DFT results

compound, symmetry, system, method, remark, result
"monoclinic Hf0.5Zr0.5O2, space group P21/c, with Y on 12.5% and Mo on 6.25% of cation sites", -, "stress-free, Hf13Zr13Y4Mo2O64 SQS supercell, one configuration", r2SCAN+rVV10, not checked against measurements, energy relative to the polar Pca21 phase -23.0 meV per formula unit
H diffusion along the coincidence interface of Mo(110) with β-Si3N4(0001), -, "matched at 15:2 surface cells, rotated by 19.5°, Si3N4 strained by 3.6% and 1.5%", RPBE, the same calculation in r2SCAN missed its lab check; an idealized interface, "activation energy including any defect formation (along [-111]) 1.09 eV; activation energy including any defect formation (along [1-12]) 0.84 eV; activation energy in the easiest direction minus the bulk's 0.68 eV; activation energy in the easiest direction minus the bulk's, plus the segregation energy -0.35 eV"
"Si0.5Ge0.5(100)-(2×1) with one H on each dimer atom, then H replaced by Cl at 0.8 per nm²", -, "recoil ejection of Cl from the surface, 4.978 eV Cl recoil perpendicular to and away from the surface, outermost site, 1 Cl–Si surface bond, cell area 1.22 nm², 0 K, one run", r2SCAN molecular dynamics, -, greatest force pulling the Cl back 2.50 eV/Å; rise of the Cl at the greatest force 0.60 Å; angle of its flight from the normal (as the Cl comes clear) 18 degrees; kinetic energy of its lateral motion (as the Cl comes clear) 0.07 eV; kinetic energy of the slab (as the Cl comes clear) 0.34 eV; largest displacement in the slab (as the Cl comes clear) 0.24 Å
HfAl2O5 glass, -, "reaction Al-O + H2 → Al-H + H-O of one molecule with one Al-O bond, for one 1.8 Å Al–O bond chosen for its low-energy transition state, attacked Al coordinated by 4 O, leaving O by 3 Al, Al–O–Al angles 120° and 131° to that bond", r2SCAN+rVV10, this method missed its lab check on reaction energies; a learned potential made the glass; other bonds change too; the search is unsure in glasses with a metal; includes a lasting rearrangement of the glass, "reaction energy (from the free gas and the empty glass, negative if favourable) 0.64 eV"
reaction Zr(CH3O)(MeCp)2(CH2)* → Zr(CH3O)(MeCp)2* + CH2* on Al-terminated D023-ZrAl3(110), -, -, RPBE//rev-vdW-DF2, this method puts whole depositions too far uphill, reaction energy (each species adsorbed separately) -0.41 eV
a-GaZnO (Ga:Zn = 5:1), -, "O atom (bonded to 3 Ga and 1 Zn; to 2 Ga and 1 Zn without the defect; 2.65 Å from the defect) at an O vacancy (charge 0; the missing O was bonded to 3 Ga; nearest metals Ga at 1.3 Å, Ga at 1.4 Å, Ga at 3.0 Å, Ga at 3.2 Å and Ga at 3.5 Å)", LAK on r2SCAN geometries, such values missed their lab check; a learned potential made the glass; includes a lasting rearrangement of the glass, quadrupole coupling C_Q of ¹⁷O 1.89 MHz
the reaction (CH3)3CNH2* → (CH3)3CNH* + H* on Mo(110) precovered with 8.0 Cl per nm², -, 1.12 nm² cell, harmonic transition-state theory on RPBE//rev-vdW-DF2, "the layer rearranges into a higher form than its reference, and a lower one may exist; may be too fast, as any rise to the separated fragments isn't counted", "log10 of the reaction probability per collision from the gas (300 °C, if the layer doesn't block it) -27.2"
Cr-doped rocksalt GaN with 25% of the cation sites substituted, -, "stress-free, Ga36Cr12N48 SQS supercell, one configuration", HSE06 on r2SCAN+rVV10 geometries, this method missed its lab check; an electronic state is unsure, calculated band gap (counting any defect levels) 2.41 eV
an extra C atom in amorphous Ta4N, -, "mean over cells, without zero-point energy", PBEsol on rescaled r2SCAN geometries, "not checked against measurements; a cell of the glass isn't fully settled; a most stable site has a host atom moved to another place, and a lower one may have been missed; the glass itself settled at a site, which makes this unsure; a learned potential made the glass", "solution energy at the most stable site (per atom, from diamond) -1.60 eV"
RuO4(ads) → RuO3(ads) + O(ads) on Ru(10-15) at a NH precoverage of 8.9 nm⁻², -, supercell area of 1.35 nm², harmonic transition-state theory on r2SCAN+rVV10//rev-vdW-DF2, "the same calculation in rev-vdW-DF2 missed its lab check on clean surfaces' barriers; the layer rearranges into a higher form than its reference, and a lower one may exist; no saddle, as the path falls straight to the products; may be too fast, as any rise to the separated fragments isn't counted; further bonds break past the saddle", "log10 of the forward rate constant in s⁻¹ (200 °C) 10.7; log10 of the forward rate constant in s⁻¹ (300 °C) 11.0; log10 of the forward rate constant in s⁻¹ (400 °C) 11.2; log10 of the reaction probability per collision from the gas (300 °C, if the layer doesn't block it) 0.0"
the reactant complex of the gas-phase protolysis ScCp2Cl + N2H4 → Sc(NH2NH)CpCl + CpH, -, singlet, ωB97X-D3(BJ), -, Sc-C distance (bond that the reaction breaks) 2.46 Å; Sc-C Mayer bond order (bond that the reaction breaks) 1.76; H-N distance (bond that the reaction breaks) 1.02 Å; H-N Mayer bond order (bond that the reaction breaks) 0.94; Sc-N distance (bond that the reaction forms) 2.34 Å; Sc-N Mayer bond order (bond that the reaction forms) 0.46
α-Al2O3, R-3c, "interstitial Ta, charge -1, spin 1, about C1 symmetry", hybrid DFT (HSE06), this charge is never the stable one; the ground state is unsure, net spin on all the Al atoms 0.27 electrons; net spin on all the O atoms 0.50 electrons; net spin on all the Ta atoms 1.23 electrons